DFT results

- face-centered cubic platinum, -1.5% equibiaxial strain in (001): PBE density 20.93 g/cm³, mean distance to the nearest neighbour 2.763 Å, shortest distance from Pt to its first shell of neighbours 2.763 Å, longest distance from Pt to its first shell of neighbours 2.816 Å, strain normal to the (001) plane 2.191 % [lab value: unstrained Pt (fcc, Fm-3m): density = 21.47 g/cm³]
- Zr2HfSiO8 (I-4m2): PBE density 5.753 g/cm³, mean distance to the nearest neighbour 1.850 Å, lattice constant a 6.812 Å, lattice constant c 6.432 Å, mean distance from the Hf site to its 4 nearest neighbours 1.924 Å
- InBNAs (Cm): PBE+D3(BJ) density 5.217 g/cm³, mean distance to the nearest neighbour 1.735 Å, lattice constant a 4.287 Å, lattice constant b 6.104 Å, lattice constant c 5.545 Å, β of the conventional cell 109.7 °
- PtCoPd6 (R-3m): PBEsol density 12.90 g/cm³, mean distance to the nearest neighbour 2.610 Å, lattice constant a 4.330 Å, lattice constant c 21.22 Å, mean distance from the Pd site to its 14 nearest neighbours 2.829 Å
- Pb3Hf2SnO9 (P4mm): PBEsol density 9.870 g/cm³, mean distance to the nearest neighbour 2.137 Å, lattice constant a 4.103 Å, lattice constant c 12.40 Å, mean distance from the Hf site to its first shell of neighbours 2.059 Å
- AuBiAsF (P3m1): PBE+D3(BJ) (remark: doubtful: the cell's symmetry or starting geometry may have kept it from a lower structure) density 8.656 g/cm³, mean distance to the nearest neighbour 2.471 Å, lattice constant a 4.260 Å, lattice constant c 6.102 Å, mean distance from the As site to its 4 nearest neighbours 2.553 Å
- AuPO2 (R-3m): PBE density 8.034 g/cm³, mean distance to the nearest neighbour 2.096 Å, lattice constant a 3.132 Å, lattice constant c 18.97 Å, mean distance from the P site to its 6 nearest neighbours 2.100 Å
- Ge2ScGaSe5 (P3m1): rev-vdW-DF2 density 5.307 g/cm³, mean distance to the nearest neighbour 2.676 Å, lattice constant a 3.876 Å, lattice constant c 15.75 Å, mean distance from the Se site to its first shell of neighbours 2.736 Å
- L12 MnPd3 (Pm-3m): PBE density 10.31 g/cm³, mean distance to the nearest neighbour 2.773 Å, lattice constant a 3.921 Å, mean distance from the Pd site to its 12 nearest neighbours 2.773 Å
- SiGe (Ama2): PBEsol density 3.926 g/cm³, mean distance to the nearest neighbour 2.378 Å, lattice constant a 3.921 Å, lattice constant b 11.09 Å, lattice constant c 7.839 Å, mean distance from the Ge site to its 4 nearest neighbours 2.415 Å
- hexagonal Rb3Bi (P63/mmc): r2SCAN density 3.903 g/cm³, mean distance to the nearest neighbour 3.743 Å, lattice constant a 8.399 Å, lattice constant c 6.483 Å, mean distance from the Rb site to its 12 nearest neighbours 4.157 Å [lab value: a = 6.42, c = 11.46 Å (Na3As type); Rb3Bi (cubic, Fm-3m): density = 4.27 g/cm³ (X-ray density)]
- anatase (titania), initial structure: C2/c: PBEsol density 3.896 g/cm³, mean distance to the nearest neighbour 1.930 Å, lattice constant a 3.773 Å, lattice constant c 9.564 Å, shortest distance from Ti to another atom 1.930 Å [lab value: density = 3.89 g/cm³ (anatase), a = 3.789, c = 9.537 Å (anatase)]
- Ti11VO24 (Pmm2): PBE density 3.427 g/cm³, mean distance to the nearest neighbour 1.868 Å, lattice constant a 7.508 Å, lattice constant b 9.054 Å, lattice constant c 6.853 Å, mean distance from the Ti site to its first shell of neighbours 2.178 Å
- V2Nb (P-3m1): PBE density 6.938 g/cm³, mean distance to the nearest neighbour 2.654 Å, lattice constant a 2.843 Å, lattice constant c 13.32 Å, mean distance from the V site to its 12 nearest neighbours 2.747 Å
- InGa2Sb3 (I-4m2): PBEsol density 5.615 g/cm³, mean distance to the nearest neighbour 2.686 Å, lattice constant a 4.421 Å, lattice constant c 18.75 Å, mean distance from the Sb site to its 4 nearest neighbours 2.708 Å
- MnMo3 (R-3m): PBE density 9.647 g/cm³, mean distance to the nearest neighbour 2.667 Å, lattice constant a 4.376 Å, lattice constant c 10.67 Å, mean distance from the Mn site to its 8 nearest neighbours 2.676 Å